Crystal; Symmetry; System; Theory; Density of states N(E) averaged over approximately EF ± 0.2 eV [states/eV per atom]
HfNi₃Zn₂; P-3m1; (10-10) slab, film 10.8 angstroms in thickness; DFT-HSE06; 0.394
LaIrRhAs₂; P4/nmm; (100) slab, film 6.5 angstroms in thickness; HISS; 0.387